First-principles data

At the HSE06 with spin-orbit coupling level, Al₃₁C₁₆SbSe₈S₈ (#1) shows an excess of the least direct gap over the band gap with spin-orbit coupling in HSE06 of 0.38 eV.
According to HSE06 with spin-orbit coupling, Cs₂Sn₂ICl₅ (#38) has an excess of the least direct gap over the band gap with spin-orbit coupling in HSE06 of 0.01 eV.